Computed values

crystal & case & method & minimum N-Mo internuclear distance [angstrom] & nitrogen solute charge by Bader partitioning [e] & GB expansion along the plane normal, referenced to the clean GB [angstrom] \\
\hline
N at the (114)[1$\bar{1}$0] Σ9 STGB of bcc Mo & interstitial dopant, areal concentration 4.75×10¹⁸ m⁻² & r²SCAN & 2.10 & -1.51 & 0.13 \\